[PET-OMat-S+D3(BJ) (machine-learned potential)] Zn6P3I2Cl, sheet (remark: doubtful: the cell and its end members may not have kept one structure): mixing energy relative to isostructural Zn₂PI and Zn₂PCl sheets = -7.308 meV per atom